First-principles data

crystal & case & functional & remark & ⁷¹Ga NMR quadrupolar coupling parameter C_Q [MHz] & quadrupolar asymmetry parameter ηQ \\
\hline
amorphous In-Ga oxide (In:Ga = 1:5) & Ga atom (with a share of the trapped electrons; neighbours O at 1.89, 1.89 and 1.91 Å; nearest metal In at 2.58 Å; 3.81 Å from the defect) at an O vacancy holding one H (charge -1; as H on metal; the missing O was bonded to 3 Ga; nearest metals Ga at 1.7 Å, Ga at 1.8 Å, Ga at 2.2 Å, In at 3.2 Å and Ga at 3.4 Å) & LAK on r2SCAN geometries & such values missed their lab check; a learned potential made the glass; metals trap two of the electrons, and in HSE06 such forms are almost never as stable as charge +1 & -21.4 & 0.22 \\